LiPbAlBi<sub>2</sub> (#47) (+3.6% biaxial strain in the (001) plane, other dimensions held) was studied in LDA, where its calculated E<sub>g</sub> equals 0.00 eV.

ordered InSe<sub>0.5</sub>S<sub>0.5</sub> (#156) (at 4.5 GPa) was studied in PBE0, where its calculated E<sub>g</sub> equals 2.14 eV.

Hf4TiC5 (Immm) (-0.8% biaxial strain in the (100) plane) was studied in r2SCAN, where its calculated E<sub>g</sub> equals 0.00 eV.

Within GLLB-SC, a sheet of YInS<sub>2</sub>Cl<sub>2</sub> is found to have a calculated E<sub>g</sub> of 5.02 eV.

Within HSE06, Sn<sub>3</sub>S<sub>2</sub>Se<sub>4</sub> (#164) (P-3m1 order with 17% unlike pairs) is found to have a calculated E<sub>g</sub> of 1.23 eV.

Within PBEsol, Cd6Se5Te (Cm) (-1.6% biaxial strain in the (100) plane) is found to have a calculated E<sub>g</sub> of 0.51 eV.

Within PBEsol, a sheet of Ga<sub>3</sub>P<sub>2</sub>N is found to have a calculated E<sub>g</sub> of 1.23 eV.

GaAlAs2 (Cm) (+1.6% biaxial strain in the (100) plane) was studied in revPBE, where its calculated E<sub>g</sub> equals 0.86 eV.